| Crystal | Space group | Theory | Remark | Result |
|---|---|---|---|---|
| Rb2NaCaBr5 | Cmc21, no. 36 | r2SCAN with spin–orbit coupling | - | r2SCAN gap with the coupling 4.69 eV |
| Pa2AsON | P3m1 | r2SCAN | - | absorption of a small sphere in water (400 to 700 nm) 11 μm²/μm³; absorption of a small sphere in water (700 to 1350 nm) 7.6 μm²/μm³ |
| Rb2PbZr3O8 | R3m, no. 160 | HSE06 | - | calculated least direct gap 4.88 eV; calculated band gap with spin-orbit coupling 4.65 eV; calculated least direct gap with spin-orbit coupling 4.67 eV |
| Ni5SiTe2 | I4/mmm, no. 139 | r2SCAN+rVV10 | - | resistivity times mean free path along worst axis 85.2 ×10⁻¹⁶ Ω m² |
| Zr2Pd2Cu2GaAl | P-4m2, no. 115 | r2SCAN | - | volume 15.8 Å³ per atom |
| Ti2ZnAl3 | Cmmm, no. 65 | r2SCAN | - | bulk modulus 117 GPa |
| La3PS6 | Cmc21 | r2SCAN+rVV10 | - | hole mass (along c) 0.76 m_e; hole mass (along a) 3.2 m_e; hole mass (along b) 12 m_e |
| Na2RhCuH6 | P-3m1 | r2SCAN shifted to the HSE06 gap | - | calculated onset above band gap 0.30 eV; onset of direct absorption at 10 per μm 2.81 eV; direct absorption at 589 nm 1.3 per μm; efficiency of an ideal solar cell 0.5 μm thick by direct absorption 15.7 % |
| LaPdAg | Pnma, no. 62 | r2SCAN | - | plasma frequency 3.32 eV; rms Fermi velocity 4.53 ×10⁵ m/s; resistivity times mean free path 21.7 ×10⁻¹⁶ Ω m²; lowest plasma frequency 2.90 eV; highest plasma frequency 3.65 eV; resistivity times mean free path along best axis 17.8 ×10⁻¹⁶ Ω m² |
| Hf3ZrS8 | R-3m, no. 166 | HSE06 | - | calculated least direct gap 1.75 eV; calculated band gap with spin-orbit coupling 1.69 eV; calculated least direct gap with spin-orbit coupling 1.69 eV |
| Cr2RuC | R3m, no. 160 | r2SCAN | - | log moment slope with log volume 7.44; hydrostatic bulk modulus 224 GPa |
| Au2PdAl | P4/mmm, no. 123 | r2SCAN | - | quadrupole coupling size (Al) 1.57 MHz; highest NQR line (Al) 0.472 MHz |
| K2YbHgF6 | C2, no. 5 | r2SCAN | - | nearest neighbours (Yb–F) 2.14 Å; nearest neighbours (Hg–F) 2.50 Å; nearest neighbours (K–F) 2.62 Å |
| SrMg3Ir2 | P6/mmm, no. 191 | r2SCAN | - | nearest neighbours (Mg–Ir) 2.67 Å; nearest neighbours (Sr–Ir) 2.96 Å |
| LiCu2AsSe4 | I-42m, no. 121 | r2SCAN | - | electron mass (in the ab plane) 0.32 m_e; electron mass (along c) 0.30 m_e |
| C14H18O12S2Zn | P-1 | r2SCAN+rVV10 | - | mean Bader basin volume (Zn) 8.8 Å³; mean Bader basin volume (H) 3.4 Å³; mean Bader basin volume (C) 9.3 Å³; mean Bader basin volume (O) 16.7 Å³; mean Bader basin volume (S) 13.3 Å³ |
| K2Zn2Mo3O12 | P21/c, no. 14 | r2SCAN shifted to the HSE06 gap | - | refractive index at long wavelengths 1.87; electronic permittivity 3.49; refractive index at 589 nm 1.91; birefringence at long wavelengths 0.023; birefringence at 589 nm 0.026; Abbe number 30 |
| Zn2SnTa2O8 | C2/c, no. 15 | r2SCAN | - | formation energy -2.33 eV per atom |
| La2YRhAl3Si2 | Amm2 | r2SCAN | - | permittivity at 633 nm (ε1) 7.5; permittivity at 633 nm (ε2) 26 |
| Ti6PdAl | C2/m | r2SCAN | - | formation energy -0.23 eV per atom |
| W2Cr | Cmcm, no. 63 | r2SCAN | - | calculated band gap with spin-orbit coupling 0.00 eV |
| YZr8 | I4/mmm, no. 139 | r2SCAN | - | shear modulus 28.0 GPa; Young's modulus 74.8 GPa; Poisson ratio 0.34; density 6.26 g/cm³; hydrostatic bulk modulus 76.2 GPa; universal anisotropy index 1.5 |
| NaYGe2Br8 | P-1 | r2SCAN+rVV10 | - | electron density of states mass 1.7 m_e; effective density of conduction states at 300 K 5.7e+19 per cm³; distance to the next conduction band 0.12 eV; hole mass 1.2 m_e; hole density of states mass 1.9 m_e; effective density of valence states at 300 K 6.5e+19 per cm³ |
| Cs2RbCrCl6 | Fm-3m | r2SCAN+U+rVV10 | - | highest NQR line (Cl) 10.7 MHz |
| Eu(BF4)Cl | Pmn21 | r2SCAN | - | site moments (Eu) 6.81 μB |
| Sr2GaTiO6 | Fm-3m, no. 225 | HSE06 | - | calculated band gap 0.00 eV |
| ZnSi64 | P-43m | r2SCAN | - | bulk over shear modulus 1.61; longitudinal sound speed 8.52 km/s; transverse sound speed 4.96 km/s; mean sound speed 5.50 km/s; Debye temperature 604 K; minimum lattice thermal conductivity 1.4 W/(m K) |
| Sc5WRu6 | Cmmm, no. 65 | r2SCAN | - | interband ε2 (3 eV) 18; interband ε2 (5 eV) 14 |
| Tl2CrNpO8 | Cmmm | r2SCAN | - | volume 13.2 Å³ per atom |
| Cs2HgSn3S8 | P212121, no. 19 | r2SCAN+rVV10 | - | hole mass (along b) 5.3 m_e; hole mass (along c) 6.6 m_e; hole mass (along a) 8.7 m_e |
| LaMgInGe2 | P3m1, no. 156 | HSE06 | - | calculated band gap 0.00 eV |
| Y5AsS4 | Immm, no. 71 | r2SCAN | metallic, and in good metals electrons carry most of the heat | bulk over shear modulus 1.81; longitudinal sound speed 5.79 km/s; transverse sound speed 3.26 km/s; mean sound speed 3.63 km/s; Debye temperature 387 K; minimum lattice thermal conductivity 0.88 W/(m K) |